Simulation summary

According to r2SCAN+rVV10, HgGaAlSe4 [I-4] has a mean Bader basin volume (Hg) of 25.7 Å³, a mean Bader basin volume (Ga) of 14.5 Å³, a mean Bader basin volume (Al) of 6.4 Å³ and a mean Bader basin volume (Se) of 33.1 Å³.